DFT results

Q: What does r²SCAN give for ZrSnGe2O8 (Imm2)?
A: The theoretical density is 6.115 g cm⁻³, the mean NN distance is 1.908 angstrom, the cell parameter a is 6.502 angstrom, the lattice constant b is 6.579 angstrom, the unit-cell parameter c is 6.135 angstrom and the mean bond length between the Zr site and its 6 nearest neighbours is 2.074 angstrom.

Q: What does r²SCAN give for rhombohedral aluminum carbide (uniaxial strain ε = -1% along [1-100])?
A: The strain energy per atom is 1.080 meV atom⁻¹ and the σ_uniaxial (tensile > 0) is -3.110 GPa.